According to HSE06+D3, PbFCl-type strontium chloride fluoride has a heat of formation of -3.58 eV per atom.

At the PBE level, Ta2OsIrGe2 (P-4m2) shows a heat of formation of -0.34 eV per atom.

At the r2SCAN+rVV10 level, orthorhombic ThRuSe₃ (Pnma, orthorhombic) shows a heat of formation of -1.28 eV per atom.

According to HSE06, La2LuAlO6 (C2/m) has a heat of formation of -3.46 eV per atom.

At the r2SCAN+U level, orthorhombic Na₂Mn₉O₁₈ (Pbam, orthorhombic) shows a heat of formation of -1.88 eV per atom.

At the r2SCAN level, V2NF (P21/c) shows a heat of formation of -1.40 eV per atom.

At the PBE level, triclinic Ce₃Mn₂Ta₂O₁₂ (P1, triclinic) shows a heat of formation of -2.76 eV per atom.

At the r2SCAN level, tetragonal Fe₆Rh₂N (P4mm, tetragonal) shows a heat of formation of -0.11 eV per atom.

According to r2SCAN, tetragonal Nb₄NiSi (P4/mcc, tetragonal) has a heat of formation of -0.40 eV per atom.

At the r2SCAN level, monoclinic LiMn₂N₂ (Pc, monoclinic) shows a heat of formation of -0.53 eV per atom.

According to r2SCANh, cubic Mg₃ZnS₄ (P4̄3m, cubic) has a heat of formation of -1.50 eV per atom.

According to r2SCAN, Sr2CuPtO5 (Cmmm) has a heat of formation of -1.75 eV per atom.

According to PBE, LaRh3TlS2 (R-3m) has a heat of formation of -0.76 eV per atom.

According to r2SCAN, tetragonal potassium azide (I4/mcm, tetragonal) has a heat of formation of -0.20 eV per atom. When KN3 (I4/mcm) is measured, the formation enthalpy is -0.33 kcal/mol, or -0.00358 eV/atom.

According to r2SCAN, orthorhombic LiLaN₂ (Amm2, orthorhombic) has a heat of formation of -0.72 eV per atom.

At the r2SCAN+D4 level, monoclinic Ti₅Te₆ (C2/m, monoclinic) shows a heat of formation of -0.80 eV per atom.

According to r2SCAN, orthorhombic Re₂NiRu (Cmcm, orthorhombic) has a heat of formation of -0.08 eV per atom.

According to r2SCAN, tetragonal FePd₂Au (P4/mmm, tetragonal) has a heat of formation of -0.14 eV per atom.

According to r2SCAN, GdMg2Ag (Fm-3m) has a heat of formation of -0.07 eV per atom.

According to PBE, rhombohedral Np₃Pd₂BiAs₂ (R3̄m, rhombohedral) has a heat of formation of -0.47 eV per atom.

At the r2SCAN level, orthorhombic NbVMn (Imma, orthorhombic) shows a heat of formation of -0.10 eV per atom.

According to r2SCAN, cubic lutetium dodecaboride (LuB₁₂) (Fm3̄m, cubic) has a heat of formation of -0.26 eV per atom.

According to r2SCAN+rVV10, tetragonal Sr₂CuFeO₄ (P4/mmm, tetragonal) has a heat of formation of -2.21 eV per atom.

At the PBE level, hexagonal Mg₃Pd (P6₃/mmc, hexagonal) shows a heat of formation of -0.40 eV per atom.